| formula | symmetry | theory | result |
|---|---|---|---|
| NiHfF6 | Fm-3m, cubic | r²SCAN+U | Ni 3d orbital occupancy per atom 8.1; nickel 3d band centre (filled states only, valence band top at zero) -1.28 eV; Hf 5d orbital occupancy per atom 1.4; hafnium 5d band centre (filled states only, valence band top at zero) -3.69 eV; F 2p orbital occupancy per atom 5.6; fluorine 2p band centre (filled states only, valence band top at zero) -2.81 eV |
| La2MgRh2 | P4/mbm, tetragonal | r2SCAN | mean Bader basin volume V_Bader of La 22.3 Å^3; mean Bader basin volume V_Bader of Mg 12.9 Å^3; mean Bader basin volume V_Bader of Rh 30.1 Å^3 |
| Rh2GeSb | Pmc2_1, orthorhombic | r2SCAN | theoretical Eg 0.0 eV |
| BaRh2Ga2 | I4/mmm, tetragonal | r2SCAN | Ga 4p orbital occupancy per atom 2.2; centroid of the occupied Ga 4p PDOS (EF = 0) -2.62 eV |
| Zr6Sb2N | C2/m, monoclinic | r2SCAN | real relative permittivity (n² − k²) at 633 nm 2.3; imaginary part of the dielectric function at 633 nm 22 |
| Hf4SnC2Sb | P-6m2, hexagonal | r2SCAN | shear modulus μ 73.5 GPa; E 189 GPa; Poisson ratio 0.29; ρ 11.7 g/cc; hydrostatic bulk modulus 149 GPa; universal elastic anisotropy (AU) 0.56 |
| Lu3Os4Si13 | Pm-3n | r2SCAN | electronic density of states N(EF) with SO coupling 0.26 per eV per atom; atomisation energy per atom including spin-orbit effects 5.63 eV/atom |
| ScRu3Al2 | Cmmm, orthorhombic | r2SCAN | absorption cross section per unit volume of a small sphere in water from 400 to 700 nm 16 μm²/μm³; absorption cross section per unit volume of a small sphere in water from 700 to 1350 nm 8.1 μm²/μm³ |